CsCl-type CoSi (Pm$\bar{3}$m, No. 221)
functional: MVS
magnetic moment per atom: 0.37 μB per atom

GdGaO3 (R3c)
functional: r2SCANh
magnetic moment per atom: 1.40 μB per atom

trigonal BaVZnF$_{6}$ (P312, No. 149)
functional: r²SCAN
magnetic moment per atom: 0.33 μB per atom

PrAuSi (P63mc)
functional: PBEsol+SOC
magnetic moment per atom: 0.68 μB per atom

tetragonal CoMn (P4/mmm, No. 123)
functional: PBEsol+SOC
magnetic moment per atom: 0.62 μB per atom

HfVTi2S8 (P3m1), on the lattice of HfZrTi2S8
functional: r²SCAN
magnetic moment per atom: 0.08 μB per atom

tetragonal LaMn$_{2}$Ga$_{2}$ (I4/mmm, No. 139)
functional: PBEsol+SOC
remark: not the ground state
magnetic moment per atom: 1.30 μB per atom

PdNi2Ga (P4/mmm)
functional: HISS
remark: doubtful: the cell isn't fully relaxed
magnetic moment per atom: 0.50 μB per atom

tetragonal SrCuO$_{2}$ (P4/mmm, No. 123), on the lattice of CaCuO2
functional: PBEsol
magnetic moment per atom: 0.00 μB per atom

L10 MnPd (P4/mmm, No. 123), +2% uniaxial strain along [001]
functional: PBEsol
magnetic moment per atom: 0.00 μB per atom

trigonal VSnS$_{3}$Se (P3m1, No. 156)
functional: rVV10
magnetic moment per atom: 0.17 μB per atom

tetragonal BaMnAs (P4/nmm, No. 129)
functional: HSE06
remark: doubtful: it relaxed to a cell whose proportions differ from the given one's by over 8%
magnetic moment per atom: 1.34 μB per atom